Heusler LiPd2Ge in Fm-3m | r²SCAN | ε$_2$ at 3 eV excluding the intraband (Drude) term: 6.6 | ε$_2$ at 5 eV excluding the intraband (Drude) term: 7.6
ScNbO$_4$ (scandium orthoniobate) in Cmmm | r²SCAN | energy separation ΔE to the next valence band: 0.51 eV
MnGaMoO$_6$ in P4$_2$nm | r2SCAN+U | saturation magnetization: 0.51 T
PdCuZnGa in F-43m | r²SCAN | unscreened Drude plasma frequency ħω_p: 8.83 eV | first (lowest) plasmon energy: 2.29 eV | transparency window width above the plasmon energy: 0.00 eV | plasmonic figure of merit −ε′/ε″ at 633 nm: 5.9 | solar absorptance at zero transmittance: 22 % | luminous transmittance of a 10 nm thick film: 66 %